{"compound": "NaSr4B3N6", "space_group": "Im-3m", "method": "r2SCAN+rVV10", "bulk modulus B_0 [GPa]": 82}
{"compound": "BaLa₃Ga₄ intermetallic", "space_group": "#59", "method": "r2SCAN+rVV10", "shear modulus G [GPa]": 17, "modulus of elasticity [GPa]": 43}